Simulation summary

| Crystal | Space group | System | measured | Method | Remark | Result |
|---|---|---|---|---|---|---|
| GeNiSi | F-43m | (001) biaxial strain, ε = -1% | - | DFT-PBE | - | theoretical bandgap 0.00 eV |
| WVSe4 | P-6m2 | - | - | DFT-PBEsol | - | total magnetic moment per atom 0.15 Bohr magnetons per atom |
| ordered K0.5Li0.5TaO3 | R3 | pressurized to 6 GPa | - | SCAN | - | theoretical direct band gap 3.533 eV |
| gallium(II) sulfide | - | nanosheet, +2.4% in-plane biaxial strain | - | DFT-PBE | - | E_strain 9.114 meV/atom; average in-plane stress σ2D (+ tensile, − compressive) 2.173 N/m |
| Sm4Co4Al3Sn | P63mc | - | - | DFT-PBE | - | formation energy -0.32 eV/atom |
| Fe6AuSn4 | R-3m | - | - | WC | - | total magnetic moment per atom 1.15 Bohr magnetons per atom |
| In6Sb5N | P31m | (0001) biaxial strain, ε = -3.6% | - | DFT-PBEsol | - | atomic volume 28.9 Å³/atom |
| strontium nitride fluoride | R-3m | - | - | DFT-PBE | - | Voigt–Reuss–Hill shear modulus 32.44 GPa; isotropic Young's modulus in the Voigt–Reuss–Hill (VRH) scheme 81.15 GPa; elastic modulus C11 118.3 GPa; elastic modulus C12 32.23 GPa; elastic modulus C13 27.65 GPa |
| Sc2AlN3 | R3 | keeping the In2AlN3 lattice | - | DFT-PBEsol | - | mean nearest-neighbour distance 2.014 angstrom; average of the 4 shortest interatomic distances from the Sc site 2.119 angstrom |
| Sr2HfPbO6 | Pmm2 | - | - | HSE06@PBE | - | theoretical bandgap 2.32 eV |
| TaWN2 | Cm | - | - | DFT (r2SCAN) | - | atomic volume 12.4 Å³/atom |
| ilmenite potassium metaantimonate | - | - | - | PET-OMAD-S (machine-learned potential) | - | bulk modulus K 68 GPa |
| Y3Sc4InN8 | Pm | pressurized to 3 GPa | - | MACE-MPA-0 (machine-learned potential) | - | atomic volume 12.7 Å³/atom |
| VNbO4 | Cmmm | - | - | DFT-PBE | - | total magnetic moment per atom 0.31 Bohr magnetons per atom |
| YSnSbS4 | - | nanosheet | - | WC | doubtful | electron affinity (EA) 4.76 eV |
| Co5Pt2Cu | P3m1 | - | - | DFT (LDA) | - | total magnetic moment per atom 1.08 Bohr magnetons per atom |
| IrNi2CuAl2 | P-4m2 | - | - | revPBE | - | formation energy -0.10 eV/atom |
| PbF2 | Fm-3m | - | band gap 5.0 eV (CaF2 type, approximate) | GW (G0W0@PBE) | - | theoretical direct band gap 6.516 eV |
| Ti8C5 | R-3m | (0001) biaxial strain, ε = +1.5% | - | PET-MAD-S 1.6 (machine-learned potential) | - | atomic volume 12.7 Å³/atom |
| Cu3TeS3Cl | R3m | +1% biaxial strain in the (11-20) plane | - | DFT-PBE | - | lowest zone-center optical phonon frequency (negative if imaginary) 54.00 cm^-1 |
| ZrSnSSe3 | P3m1 | +1% biaxial strain in the (0001) plane | - | DFT (r2SCAN) | - | theoretical direct band gap 1.260 eV |
| CuCoAl2 | Fm-3m | - | - | DFT-PBEsol | without LO-TO splitting | highest phonon wavenumber at q = 0 (without LO–TO splitting) 331 cm^-1 |
| alpha-lithium nitride | - | +1% biaxial strain in (0001), no Poisson relaxation | unstrained Li3N (P6/mmm): band gap 2.2 eV (300 K) | HSE06@PBE | - | theoretical bandgap 2.05 eV |
| WSiO4 | F-43m | - | - | DFT (r2SCAN) | - | electronic density of states near the Fermi level (within about 0.2 eV) 0.905 states/eV per atom |